DFT results

Task: estimate the LAK on r2SCAN geometries result for an O atom (bonded to 3 In and 1 Zn at 1.97 to 2.22 Å) in a-InGaZnO (In:Ga:Zn = 2:1:1) (pristine structure from quench run 1) (remark: such values missed their lab check; a learned potential made the glass).
Answer: C_Q(¹⁷O) -1.89 MHz